formula & functional & remark & log10 of the thermal desorption rate constant k$_{des}$ in s⁻¹ at 200 °C & log10 of the thermal desorption rate constant k$_{des}$ in s⁻¹ at 300 °C & log10 of the thermal desorption rate constant k$_{des}$ in s⁻¹ at 400 °C \\
\hline
NH$_3$ on the Al-terminated (110) surface of Al$_3$Ti & detailed balance with unit sticking on r2SCAN+rVV10//rev-vdW-DF2 & the same calculation in rev-vdW-DF2 missed its lab check on binding energies & 5.9 & 7.4 & 8.5 \\